pristine Co(0001), reaction CoCp2 → C10H9Co* + H* (by C-H scission; CoCp2 = bis(cyclopentadienyl)cobalt) at a full inhibitor layer of acetylacetone (enol) (bound by Hacac → C5H7O2* + ½ H2; 2.7 per nm²), 1.47 nm² supercell | r²SCAN+rVV10 (remark: the inhibitors move aside, over an unknown barrier) | Bader charge of the reacting Co atom at the transition state: 0.12 e | Bader charge of the reacting C atom at the transition state: -0.30 e | Bader charge of the reacting H atom at the transition state: -0.08 e
(0001) surface of wurtzite CoO bearing 5.7 bridging OH groups per square nanometre, representing cobalt native oxide, reaction C6H6N* + H* → aniline at a full inhibitor layer of aniline (bound by aniline + OH* → C6H6N* + H2O; 3.6 per nm²), 1.40 nm² supercell | r²SCAN+rVV10 | Bader charge of the reacting Co atom at the transition state: 1.24 e | Bader charge of the reacting O atom at the transition state: -1.24 e | Bader charge of the reacting H atom at the transition state: 0.55 e | Bader charge of the reacting N atom at the transition state: -1.23 e